Calculated properties

CaRbCsBr4 (space group #107) / LDA / hole mass (harmonic mean over directions): 1.963 m_e
LuAt3 (space group #63) / r2SCAN+D3(BJ) / lowest optical phonon at the zone centre (negative if imaginary): 20.12 cm⁻¹
Na2Sr2AsPO8 (space group #38) / r2SCAN / hole mass (harmonic mean over directions): 3.166 m_e
Mn3Al2Nb (space group #123) / HSE06 / density of states within about 0.2 eV of the Fermi level: 0.269 states/eV per atom / spin polarisation near the Fermi level: -17.82 % / shear modulus (Hill average): 66.85 GPa / Young's modulus (Hill average): 160.3 GPa / elastic constant C11: 143.8 GPa / elastic constant C12: 68.43 GPa
MnO (space group #131) / r2SCAN (remark: not the ground state) / lowest optical phonon at the zone centre (negative if imaginary): 206.2 cm⁻¹
GaW2Ti (space group #123) / PET-OMat-S (machine-learned potential) / lowest optical phonon at the zone centre (negative if imaginary): 142.6 cm⁻¹
Cs2Pb2BrCl5 (space group Cm) / r2SCAN / lowest optical phonon at the zone centre (negative if imaginary): 25.42 cm⁻¹ / mean electronic relative permittivity: 3.361 / long-wavelength refractive index (mean over directions): 1.833
Cu3AsTe4 (space group #121), +1% uniaxial strain along [100] / r2SCAN / density of states within about 0.2 eV of the Fermi level: 0.326 states/eV per atom / energy relative to the unstrained cell: 0.376 meV/atom / uniaxial stress, positive in tension: 0.433 GPa
Cu2PdCoN (space group #123), -3% biaxial strain in the (001) plane / r2SCAN (remark: without LO-TO splitting) / highest zone-center phonon frequency: 660 cm⁻¹
Al2ZnPtLa (space group #107) / PBEsol / volume: 19.4 Å³ per atom
Pb5CdSe6 (space group #12) / PBEsol (remark: doubtful) / static dielectric constant: 108.0
Al2Zn2Se3Te2 (space group #164) / HSE06+D3 (remark: without LO-TO splitting) / highest zone-center phonon frequency: 470 cm⁻¹
VLi3O4 (space group #121) / AM05 / formation energy: -2.48 eV per atom
MgTl2SiTe4 (space group I-42m), -3% uniaxial strain along [100] / r2SCAN / energy relative to the unstrained cell: 2.481 meV/atom / uniaxial stress, positive in tension: -0.836 GPa
InNaLi2I4 (space group #10) / PET-MAD-S 1.6 (machine-learned potential) / volume: 32.0 Å³ per atom
ScIn (space group #123) / LDA / volume: 20.6 Å³ per atom
Cs3F2Cl (space group #164) / PBEsol (remark: doubtful) / hole mass (harmonic mean over directions): 3.794 m_e
Mg3STe2 (space group #164), +2% biaxial strain in the (10-10) plane / LDA+SOC / volume: 22.9 Å³ per atom
Ag2MgSiSe4 (space group #121), +1.5% uniaxial strain along [001] / r2SCAN / lowest optical phonon at the zone centre (negative if imaginary): 39.27 cm⁻¹
1T-PtS2 (space group #164), at 4.5 GPa / HSE06+D3(BJ) / calculated band gap: 0.00 eV [experiment: PtS2 (P-3m1) at ambient pressure: band gap 0.95 eV]
Al4P2AsSb (space group #156) / r2SCANh / calculated band gap: 1.22 eV
Sn4CdO5 (space group #119), on the lattice of CdZn4O5 / HSE06 / calculated band gap: 0.00 eV
N3SO2F (space group #9), at 1 GPa / MGGAC / calculated band gap: 5.27 eV
CuGe2As3 (space group #9) / PBEsol / volume: 21.8 Å³ per atom